compound	symmetry	theory	remark	energy of mixing from HfS2 and HfSe2 in the P-3m1 structure [meV/atom]
HfSeS	P2/m	MS0	doubtful: it includes the strain energy of another functional's geometry	3.132
Hf2SeS3	P-3m1	HSE06+D3(BJ)	doubtful: it includes the strain energy of another functional's geometry	3.387